AgAuCl4, sheet; DFT (LDA); electron affinity 6.0 eV
(1 1 0)-oriented Ca₃PbH₂ surface (Cmcm), 20.8 Å film; BEEF-vdW; electron affinity 3.0 eV